Formula	Space group	Functional	Result
Hf2GeP	P63/mmc	r²SCAN	intraband plasma frequency 3.86 eV; rms electron group velocity at E_F 4.48 ×10⁵ m/s; product of resistivity and mean free path 15.3 ×10⁻¹⁶ Ω m²; minimum plasma energy ħω_p 2.83 eV; ω_p,max 4.29 eV; product of resistivity and electron mean free path along the most favourable axis 12.3 ×10⁻¹⁶ Ω m²
Sn4Pt3NiBa2	P-4m2	r²SCAN	intraband plasma frequency 4.01 eV; rms electron group velocity at E_F 5.25 ×10⁵ m/s; product of resistivity and mean free path 16.9 ×10⁻¹⁶ Ω m²; minimum plasma energy ħω_p 2.86 eV; ω_p,max 4.47 eV; product of resistivity and electron mean free path along the most favourable axis 13.1 ×10⁻¹⁶ Ω m²
CrKP2O7	P21/c	HSE06	theoretical smallest direct gap 5.30 eV
Sn6Fe6La	P6/mmm	r²SCAN	La-5d N(E_F) per eV per La atom 0.52; La-4f N(E_F) per eV per La atom 0.075; Fe-3d N(E_F) per eV per Fe atom 0.73; Sn-5s N(E_F) per eV per Sn atom 0.036; Sn-5p N(E_F) per eV per Sn atom 0.17
Sr2Cu4GeAs3	P-4m2	r²SCAN	ε_2^inter(0.5 eV) 80; ε_2^inter(0.75 eV) 32; ε_2^inter(1 eV) 23; ε_2^inter(1.25 eV) 14; ε_2^inter(1.5 eV) 7.1; ε_2^inter(2 eV) 4.9
OsRu3Ba4O12	R-3m	r²SCAN	V/N 14 Å³/atom
CoLi2NaF6	P1	r2SCAN+U	spacing between the uppermost valence band and the next one of like spin 0.03 eV
Mg2CdO3	P-3m1	GW (G0W0 from r2SCAN)	theoretical smallest direct gap 4.47 eV; QP renormalization factor Z_VBM 0.77; Z_CBM 0.83; theoretical E_g^SOC 4.34 eV; theoretical direct gap E_g,dir with spin-orbit coupling included 4.47 eV